Au-Pd-Co-In compound AuPdCo<sub>6</sub>In<sub>4</sub> (P3m1, #156) / r2SCAN / ΔE<sub>f</sub>: 0.08 eV/atom
C<sub>6</sub>H<sub>7</sub>IO<sub>3</sub> (P1, #1) / r2SCAN (remark: doubtful) / hole effective mass (harmonic mean over directions): 6.285 mₑ
Mn-Fe-Co-Ni compound MnFeCo<sub>3</sub>Ni<sub>3</sub> (P4mm, #99), (001) in-plane biaxial strain of +1.2% / PBEsol / average DOS within approximately ±0.2 eV of the Fermi level: 1.181 states/eV per atom / spin polarization P close to the Fermi level: -3.13 % / largest atomic spin magnetic moment: 2.651 Bohr magnetons / strain energy per atom: 2.017 meV per atom / average of the two in-plane principal stresses (tension taken as positive): 2.912 GPa
Ba<sub>6</sub>FeCoC<sub>8</sub> (barium iron cobalt carbide) (P-1, #2) / r2SCAN / ΔE<sub>f</sub>: -0.08 eV/atom
Al<sub>4</sub>In<sub>2</sub>AsPSb<sub>4</sub> (Cm, #8) / PET-OMAD-S (machine-learned potential) / atomic volume: 28.1 A^3/atom
Sb<sub>2</sub>S<sub>2</sub>Te (I4/mmm, #139) / SCAN+rVV10 / average DOS within approximately ±0.2 eV of the Fermi level: 0.260 states/eV per atom
Ir8Ni (I4/mmm), +1.5% uniaxial strain along [100] / PET-OMat-S (machine-learned potential) / atomic volume: 14.3 A^3/atom
Mg-Rh-Co-Au compound Mg<sub>4</sub>Rh<sub>2</sub>CoAu (R-3m, #166) / SevenNet-0 (machine-learned potential) / elastic constant C<sub>44</sub>: 20.29 GPa / Hill-averaged Poisson ratio: 0.378 / v<sub>L</sub> (polycrystal): 4.112 km/s / transverse sound velocity v<sub>t</sub> of the polycrystalline aggregate: 1.821 km/s / Debye temperature from elastic constants: 245.7 K